Simulation summary

formula & space group & functional & remark & magnetization M [Bohr magnetons per atom] \\
\hline
Co$_2$CrRh$_3$S$_8$ & R$\bar{3}$m & r²SCAN+rVV10 & the magnetic order is undecided & 0.21 \\
triclinic LuMo5ReSe2S6 & P1, #1 & r2SCAN meta-GGA & - & 0.00 \\
GaSbSe & P-3m1 & r²SCAN+rVV10 & - & 0.00 \\
silver monoiodide-IV & - & r²SCAN+D4 & - & 0.00 \\
CdSiAs2 & P-4m2 & r²SCAN+rVV10 & - & 0.00 \\
La$_2$Gd$_2$Cu$_2$ZrTiO$_{12}$ & P2$_1$ & r²SCAN+U & - & 0.00 \\
Cu$_3$O$_2$ & Cmmm & r²SCAN+U & - & 0.00 \\
Li2Ge2Te3 & R-3m & r2SCAN meta-GGA & - & 0.00 \\